r2SCAN+rVV10 predicts that Mg3ZnNi2In3 (P-62m, hexagonal) has a ΔHf of -0.1 eV/atom.
DFT-PBEsol predicts that Cd2Pb2SeTe3 (P3m1, trigonal) has a ΔHf of -0.3 eV/atom.
DFT (r2SCAN) gives D03 Mg3Nd a ΔHf of -0.1 eV/atom.
OFR2 predicts that Mg2Sn3O8 (C2/m, monoclinic) has a ΔHf of -2.0 eV/atom.
DFT-PBEsol gives Pb4ZnS2Te3 (R3m, rhombohedral) a ΔHf of -0.2 eV/atom.
DFT (r2SCAN) gives Cs2Pb2Cl5Br (Amm2) a ΔHf of -1.8 eV/atom.
DFT (LDA) gives Zn2Al2S2Se3 (P-3m1, trigonal) a ΔHf of -0.8 eV/atom.
hybrid DFT (HSE06) gives Cd3ZnSTe3 (Amm2, orthorhombic) a ΔHf of -0.6 eV/atom.
DFT (r2SCAN) gives Sr2AgCuS4 (C2/m, monoclinic) a ΔHf of -1.2 eV/atom.
MS-B86bl predicts that TaNi (P4/nmm, tetragonal) has a ΔHf of -0.2 eV/atom.
DFT-PBEsol gives Ti3Ta3Si4 (Amm2) a ΔHf of -0.8 eV/atom.
DFT-PBEsol gives PbGeSTe (Cm, monoclinic) a ΔHf of -0.3 eV/atom.